DFT results

| Formula | Case | Functional | Remark | ΔE_bulk of the parent crystal at the same strain vs. the strain-free m-phase (P21/c) [meV per cation] |
|---|---|---|---|---|
| a free-standing (100) film of 8 cation layers cut from tetragonal (P42/nmc) HfO2 | indexed on a 3.6 × 3.6 × 5.2 Å cell, at +1.5% biaxial strain, bare | one-shot HSE06 on r2SCAN+rVV10 orbitals and geometries | not checked against measurements | 165.8 |